Calculated properties

According to DFT-HSE06, a (001) slab of Ba2ZrF8 (Pnma) (2 F termination above F, from the bulk band edges) has a valence band maximum below the vacuum level of 10.10 eV.

According to DFT-HSE06, a (101) slab of HfTi2Pd4Sb4 (I-42m) (a half-occupied layer of Sb termination above Pd, from the bulk band edges) has a valence band maximum below the vacuum level of 4.77 eV.

According to r2SCAN+rVV10, a (100) slab of Ba2HoInSe5 (Cmc2_1) (a half-occupied layer of Ba2HoInSe5 termination above Ba2HoInSe5, from the bulk band edges) (remark: 4f levels left out) has a valence band maximum below the vacuum level of 5.03 eV.

According to DFT-HSE06, the (110) surface of antifluorite Li2Se (Fm-3m) (ending in Li2Se over Li2Se, from the bulk band edges) has a valence band maximum below the vacuum level of 5.80 eV.

According to DFT-r2SCAN, a (100) slab of Zn3(BO3)2 (trizinc diborate) (P-1) (a half-occupied layer of Zn2O4 termination above Zn, from the bulk band edges) has a valence band maximum below the vacuum level of 7.39 eV.

At the r2SCAN+rVV10 level, a (101) slab of C9H7AgBF4N7 (P2_1/m) (2 F termination above F, B, 4 H and 4 C, from the bulk band edges) shows a valence band maximum below the vacuum level of 5.96 eV.

According to DFT-r2SCAN, the (11-1) surface of K4(H6TeO6)(P4O12)·2H2O (C2/c) (ending in H (out of HOP) over O (out of KH2O), O (out of TeO2), KH2 (out of KH2O), 2 O (out of HO3), OP (out of HOP), half a plane of H, H, K (out of KHO) and O, from the bulk band edges) has a valence band maximum below the vacuum level of 7.24 eV.

According to DFT-HSE06, a (100) slab of Sr2Ru3O8 (C2/m) (Sr termination above 4 O, from the bulk band edges) (remark: The ionisation energy lies outside the usual range, so it may be wrong) has a valence band maximum below the vacuum level of 2.79 eV.

At the DFT-r2SCAN level, a (102) slab of Bi2Cu2O2TeS (P4mm) (Cu termination above O and S, from the bulk band edges) shows a valence band maximum below the vacuum level of 4.32 eV.

According to r2SCAN+rVV10, the (001) surface of Bi2In4S9 (P21/m) (ending in Bi over S (out of InS2), S, InS (out of InS2) and In, from the bulk band edges) has a valence band maximum below the vacuum level of 4.40 eV.

According to DFT-r2SCAN, a (11-20) slab of SrGeWO6 (P312) (a half-occupied layer of O termination above a half-occupied layer of O and O, from the bulk band edges) has a valence band maximum below the vacuum level of 8.26 eV.

At the r2SCAN+rVV10 level, a (001) slab of BeCdSn2As4 (I-4) (a half-occupied layer of CdSn termination above 2 As, from the bulk band edges) shows a valence band maximum below the vacuum level of 4.35 eV.

According to DFT-r2SCAN, a (001) slab of Ti3Pt4Bi2Sb2 (I-42m) (a half-occupied layer of Pt termination above Sb, from the bulk band edges) has a valence band maximum below the vacuum level of 4.46 eV.

At the DFT-HSE06 level, a (11-2) slab of PdPt2F9 (C2) (PtF termination above F, from the bulk band edges) shows a valence band maximum below the vacuum level of 8.77 eV.

According to DFT-HSE06, a (010) slab of TaS4 (C2/c) (S termination above 2 S, from the bulk band edges) has a valence band maximum below the vacuum level of 4.53 eV.

When SiO2 (amorphous) is measured, the ionisation energy is 9.4 eV. According to DFT-HSE06, a (001) slab of keatite (silicon(IV) oxide) (a half-occupied layer of O termination above a half-occupied layer of O, O, 3 Si, O, 2 O, 2 O, O, 3 Si, O, 2 O, 2 O, O, 3 Si, O and 2 O, from the bulk band edges) has a valence band maximum below the vacuum level of 11.00 eV.

According to DFT-HSE06, a (10-2) slab of CuMg(SeO4)2 (P2_1/c) (O termination above a half-occupied layer of Cu and O, from the bulk band edges) has a valence band maximum below the vacuum level of 9.40 eV.

At the r2SCAN+U level, a (010) slab of ZnNi4O5 (Immm) (ZnNi4O5 termination above ZnNi4O5, from the bulk band edges) shows a valence band maximum below the vacuum level of 5.06 eV.

According to r2SCAN+rVV10, the (10-10) surface of Ba3TeS2 (P-3m1) (ending in Ba (out of BaS) over S (out of BaS) and BaTe, from the bulk band edges) has a valence band maximum below the vacuum level of 2.48 eV.

According to DFT-HSE06, the (001) surface of Cd2P2O7 (P-1) (ending in 2 O over CdO, from the bulk band edges) has a valence band maximum below the vacuum level of 8.90 eV.

At the DFT-HSE06 level, the (101) surface of tetragonal CsAuI3 perovskite (I4/mmm) (ending in half a plane of Au over I, from the bulk band edges) shows a valence band maximum below the vacuum level of 5.92 eV.

At the DFT-r2SCAN level, a (011) slab of GaIrS (Pmn2_1) (S termination above Ir, from the bulk band edges) shows a valence band maximum below the vacuum level of 5.53 eV.

According to DFT-r2SCAN, a (110) slab of Cu2InAlSe4 (I-4) (CuInSe2 termination above Se, from the bulk band edges) has a valence band maximum below the vacuum level of 5.16 eV.

At the DFT-r2SCAN level, a (11-1) slab of Ag2P2O7 (C2/m) (O termination above O, from the bulk band edges) shows a valence band maximum below the vacuum level of 7.83 eV.